At the PBEsol level, CsLaAs in Imm2 shows an E_f of -0.38 eV atom⁻¹.
At the LDA level, VAu2 in Cmcm (under uniaxial strain of -4.5% in the [100] direction) shows a D(E) averaged from about 0.4 eV below to about 0.4 eV above E_F of 0.936 states/eV per atom and a largest on-site spin moment of 1.829 Bohr magnetons.
According to r2SCAN, HfZr2Pt4Ge4 in Immm (6 GPa) (remark: doubtful: the average over energy may be far from the value at the Fermi level itself, and can even change the other way) has a D(E) averaged from about 0.4 eV below to about 0.4 eV above E_F of 0.295 states/eV per atom.
At the PET-MAD-S 1.6 (machine-learned potential) level, Ge6Si3C in R3m ((0001) in-plane biaxial strain of +2.4%) shows a V/N of 20.6 A^3/atom.
At the SevenNet-0 (machine-learned potential) level, Nb3Al4 in Immm (remark: doubtful: it relaxed to a cell whose proportions differ from the given one's by over 8%) shows a bulk modulus K of 125 GPa.
At the EAM (force field) level, Co5PtPdNi3 in Amm2 shows a V/N of 11.7 A^3/atom.
According to HSE06, SrY2S3 in P-3m1 (P3m1 order with 33% unlike pairs) (remark: doubtful: it includes the strain energy of another functional's geometry) has an E_rel (reference: P-3m1 ordering, 33% unlike pairs) of 5.557 meV per atom.
At the LC-ωPBE level, HfZr2S5Te in P1 (-2% biaxial strain in the (001) plane) shows a theoretical bandgap energy of 5.54 eV.
According to LDA, CuBr2 in Pa-3 (remark: doubtful) has a magnetic moment per atom of 0.00 Bohr magnetons per atom.
At the PET-MAD-S 1.6 (machine-learned potential) level, RbLiZrF6 in P312 shows a G_H of 13.04 GPa, a VRH-averaged elastic modulus E of 33.90 GPa, an elastic stiffness constant C11 of 50.65 GPa, an elastic stiffness constant C12 of 22.65 GPa, an elastic stiffness constant C13 of 17.17 GPa and an elastic stiffness constant C33 of 41.67 GPa.
According to SevenNet-l3i5 (machine-learned potential), Cu4Fe3Ni in P-4m2 has a lowest zone-center optical phonon frequency (negative if imaginary) of 122.6 1/cm.
At the PBEsol level, YSiO in R-3m shows a lowest zone-center optical phonon frequency (negative if imaginary) of 129.3 1/cm, a strong-absorption onset (α = 10 μm⁻¹) of 1.732 eV, a spectral reflectance at 589 nm of 38.03 %, an index of refraction at 589 nm of 3.949, an optical constant k at λ = 589 nm of 0.999 and an index of refraction at 193 nm of 1.542.